Calculated properties

Cs2RhF6 (cesium rhodium fluoride) (P-3m1) was studied in GGA-PBEsol, where its net magnetic moment equals 0.1 μB per atom.
Ti4CrAlC2 (titanium chromium aluminum carbide) (P-6m2) was studied in GGA-PBEsol, where its net magnetic moment equals 0.3 μB per atom.
Within PBEsol+U+SOC, CsKUBr6 (cesium potassium uranium bromide) (F-43m) is found to have a net magnetic moment of 0.2 μB per atom.
The (10-11) surface of Fe2Sb3 (R-3c) (5.2 Å film) was studied in AM05, where its net magnetic moment equals 0.5 μB per atom.